DFT results

crystal	symmetry	method	ΔH_mix relative to PbTe3 (P4/mmm) and GeTe3 (P4/mmm) [meV per atom]
PbGeTe6	P4/mmm	PET-MAD-S 1.6 (machine-learned potential)	16.55